DFT results

With r2SCAN+rVV10, we obtain for the reaction Hf(NMe2)4 → Hf(NMe2)3* + NMe2* (Hf(NMe2)4 = tetrakis(dimethylamido)hafnium) at a full inhibitor layer of ethanol (bound by EtOH → C2H5O* + ½ H2; 5.9 per nm²), less one molecule per cell, on bare (110) face of molybdenum (1.54 nm² cell) (remark: the inhibitors move aside, over an unknown barrier; the reference layer relaxed to a lower form) a q$_{Bader}$ of the reacting Mo atom at the transition state of 0.17 e, a q$_{Bader}$ of the reacting Hf atom at the transition state of 2.31 e and a q$_{Bader}$ of the reacting N atom at the transition state of -1.17 e.